Sc₂MoO₆ (space group P321) | DFT (r2SCAN) | E_f -3.07 eV per atom
Th₃P₂N₂ (space group I2₁3) | DFT (r2SCAN) | E_f -1.39 eV per atom